Calculated properties

YF₃(010), reaction Y* + 3 F* + 2 Hacac(g) → Y vacancy + YF(acac)2(g) + 2 HF(g) at a top Y atom (originally bonded to 8 F), lateral cell area of 1.66 nm² by r2SCAN+rVV10 (remark: this method missed its lab check on which materials etch) → ΔE_rxn per atom removed (overall reaction) 5.35 eV
amorphous Si₃N₄, surface groups: 4.3 NH₂/nm² + 4.3 NH/nm², (cyclopentadienyl)tris(dimethylamido)hafnium adsorbed on a full inhibitor layer of pivalic acid (bound by tBuCOOH + NH2* → C5H9O2* + NH3; 3.4 per nm²), less one molecule per cell,, lateral cell area: 1.16 nm² by rev-vdW-DF2//r2SCAN+rVV10 (remark: not checked against measurements; one patch of a glass that a learned potential made; the slab has a lower form) → E_ads of the molecule (negative = bound) -0.77 eV
Ba:Hf₀.₅Zr₀.₅O₂ in the antipolar Pbca phase, 9.38 cation% Ba, with compensating V_O on 4.69% of O sites, relaxed lattice parameters and positions (zero stress), one Zr₁₅Hf₁₄Ba₃O₆₁ SQS, no configurational averaging by HSE06 on r2SCAN+rVV10 geometries (remark: not checked against measurements; a more distorted form of the stress-free polar phase is lower) → E_HOMO − E_HOMO(polar Pca2_1 phase), anion-aligned -0.03 eV, ΔE_C relative to the polar Pca21 phase (aligned at the anions) 0.06 eV
the gas-phase dissociative electron attachment e⁻ + Hf(OH)4 → Hf(OH)3 + OH⁻ by PBE0-D3(BJ)//ωB97X-D3(BJ) (remark: not checked against measurements) → 0 K thermochemical threshold energy 3.89 eV
the gas-phase protolysis Ti(N(CH3)2)4 + N2H4 → Ti(N(CH3)2)3(NH2NH) + HN(CH3)2 by PW6B95-D3(BJ)//ωB97X-D3(BJ) (remark: the same calculation in ωB97M-V missed its lab check on transition metals' reaction enthalpies) → H(products) − H(reactants) at 298 K -12.2 kJ mol⁻¹
zinc-blende GaP (space group F4̄3m), Au dopant on a Ga site (Au(Ga)), total magnetic moment 1 μB for q = -1 and 0 μB for q = -2 by DFT (r2SCAN) (remark: such energies were too low in their lab check) → vertical PL energy, conduction band electron captured by the defect at q = -1 0.88 eV, vertical defect-to-conduction-band transition energy, initial charge -2 1.13 eV, vertical emission energy for radiative capture of a hole by the defect in charge state -2 0.71 eV, E_abs for hole photoemission to the valence band from q = -1 (vertical) 0.96 eV
aqueous oxidation of the Ge-H bond of GeH(GeH3)2-H (a cluster model of germanium) by H2O2 with H3O⁺, 1 mol dm⁻³ preassociated etchant, 3 further water molecules treated explicitly, oxidation in one elementary step by LC-ωPBE-D3(BJ)/SMD//B3LYP-D4 (remark: this method missed its lab check; ωB97M-V's barriers for Ge and SiGe are far above those from measured etch rates) → Gibbs free energy barrier at 25 °C (largest rise from the reactants or any preceding minimum) 141.2 kJ mol⁻¹, per-bond log10 TST rate (rate in s⁻¹) for 1 M preassociated etchant at T = 25 °C -11.9
O vacancy near the interface of HfO2/SiO2 on Si(001) (model 2), 0.8 Å into the amorphous SiO2 from interface 1, the upper (001) face of Si against SiO2, total charge 0, reaction: Si-Si + H2O → Si-OH + H-Si by DFT (r2SCAN) (remark: one path at one site in one model; not checked against measurements) → E_IS − E(site⁰) − E(H₂O, gas) -0.19 eV, saddle-point energy relative to the neutral site and H₂O at infinite separation 0.89 eV, E_FS relative to neutral site + H₂O(g) -1.91 eV
amorphous SiO2 with 4.1 OH per nm², etch step (*O)2SiF2 + H(g) → (*O)SiF2• + *OH (H• breaking the Si-O back bond, from the O side; once the site has reacted with 1 HF), at a site with one Si that starts bonded to F at 1.57, F at 1.58, O at 1.60 and O at 1.61 Å, whose 1.61 Å bond breaks, 1.45 nm² cell by HSE06-D3(BJ)//r2SCAN+rVV10 with a ωB97M-V cluster correction (remark: r2SCAN+rVV10 missed its lab check on barriers; a lower path may exist; one patch of a glass that a learned potential made; one site of one small amorphous model; semilocal DFT tends to lower or remove radicals' barriers; the surface is metastable, as it has a lower form) → energy barrier from the adsorbed reactants to the transition state 1.65 eV, energy of the transition state with respect to the infinitely separated reactants 1.66 eV, reverse activation energy 1.11 eV, overall forward barrier (maximum energy rise between any two states in reaction order) 1.66 eV
gas-phase reaction CuCl(CNMe) → CuCl + CNMe, CNMe: methyl isocyanide by a collision-limit estimate on r2SCAN-D4//PBE0-D3(BJ) (remark: not checked against measurements) → log10 of the upper limit to the high-pressure-limit rate constant (s⁻¹) at 200 °C -10.7, log10 of the upper limit to the high-pressure-limit rate constant (s⁻¹) at 300 °C -5.8, log10 of the upper limit to the high-pressure-limit rate constant (s⁻¹) at 400 °C -2.3
asymmetric 27.8° grain boundary (2 -8 7)/(-10 4 1) (Σ13) in L12 Ni3Si by DFT (PBEsol) (remark: not checked against measurements; may depend on the cell's size) → grain boundary energy 1.4 J m-2
AlN(0001) with a mixed 3:1 NH₂:NH₃ termination, one group on every top Al atom, bis(ethylcyclopentadienyl)ruthenium adsorbed, lateral cell area: 1.00 nm² by optB88-vdW//r2SCAN+rVV10 (remark: not checked against measurements; crowded by its periodic images; the polar slab has an unscreened field) → E_ads of the molecule (negative = bound) -1.01 eV
zinc-blende AsB, Fe dopant on a B site (Fe(B)), 1 × 10²⁰ cm⁻³ neutral defects, each with 1 unpaired spin by HSE06 (partly with r2SCAN force constants) + T-matrix and Boltzmann transport (remark: the same calculation in r2SCAN missed its lab check; leaves out scattering by the defect's spin or reorientation; rough, as its spin state depends on the k-points) → lattice thermal conductivity suppression (1 − κ_L/κ_L,0) at 300 K 96 %, additional thermal resistivity at 300 K 13 m K/kW
amorphous HfO2 with 6.7 OH per nm², O atom (bonded to H and O, and to Hf of the surface; donating an H bond to O) of intact adsorbed H2O2, coverage 0.84 per nm² by r2SCAN ΔSCF on r2SCAN+rVV10 geometries (remark: not checked against measurements; one small patch, and a learned potential made the glass) → initial-state part of the O 1s shift (relative to O bonded to H and O in gaseous H2O2) -0.23 eV
orthorhombic P₂Sc₃ (space group Pnma) by rev-vdW-DF2 → highest phonon wavenumber, LO-TO splitting not included 352 1/cm, zero-point energy 0.043 eV atom⁻¹, vibrational entropy S_vib(298 K), per mol f.u. 126.7 J/(mol K)
amorphous form of In₂O₃, O atom (bonded to 4 In at 2.15 to 2.37 Å), defect-free, melt-quenched sample 2 by r2SCAN with semicore states (remark: such values missed their lab check; a learned potential made the glass) → ¹⁷O C_Q -1.33 MHz